[DFT (r2SCAN)] HfTi4Mo3Si8 (#25), Ga at the Si position (Ga(Si)) (site 2 of 4), 1 out of 16: substitution energy E_sub = 0.00 eV
[r2SCAN+D3(BJ)-ATM] Mg3CdZn2O6 (C222), neutral Mg vacancy (site 1 of 2), 48-atom cell: calculated largest energy gap near the Fermi level = 1.884 eV, calculated occupied-unoccupied gap = 0.000 eV
[MACE-MPA-0 (machine-learned potential)] HfTiAl4 (#216), neutral Ti monovacancy (V(Ti)), 48-site supercell, all Δμ = 0 relative to the elemental phases: energy of formation = 2.46 eV
[DFT (r2SCAN)] WMo3C4(100) slab (#31), thickness t = 4.3 Å: surface energy σ = 3.71 J/m2
[DFT (PBEsol)] Cu3AgBi2O6 (P21/c): mean Ag–neighbor distance (2 nearest neighbors) = 2.078 Å, mean Cu–neighbor distance (2 nearest neighbors) = 1.886 Å
[hybrid DFT (HSE06)] SrCa4Mg, (110) film, about 8 Å thick (on the ordered crystal's own axes): electron work function = 2.82 eV
[DFT (r2SCAN)] La8P3NS3 (#166), Se at the S position (Se(S)), 1 out of 6: lattice parameter a = 8.412 Å, cell length c = 20.37 Å, average distance from the impurity site to the 6 nearest atoms = 3.037 Å, change in average atomic volume = 0.836 %
[DFT (PBEsol)] TiTaNb(100) slab (#107), thickness t = 6.5 Å (remark: doubtful: the cells may differ in a second way, such as a distortion that only some of them made, so their differences needn't come from the stated change): density of states within about 0.2 eV of the Fermi energy = 1.200 states/eV per atom
[DFT (r2SCAN)] La6Pd9Au3Si2Sb10 (#3), dopants on mutually distant sites: density of states within about 0.4 eV of the Fermi energy = 0.344 states/eV per atom
[SOGGA] InAu2SnBi (#12): density of states within about 0.2 eV of the Fermi energy = 0.408 states/eV per atom
[r2SCAN+D3(BJ)-ATM] Y4Cd2MgZnAs4O4 (#121): mean atomic volume = 18.1 A^3/atom
[DFT (PBEsol)] Sn2Ge7Si7 (Pm), As substituting for Sn (next to 3 Ge and 1 Si), 1 in 4: substitution energy E_sub = 0.07 eV